We ran GGA-PBEsol on W<sub>2</sub>Nb (Cmcm) and found that its calculated VBM–CBM gap is 0.0 eV.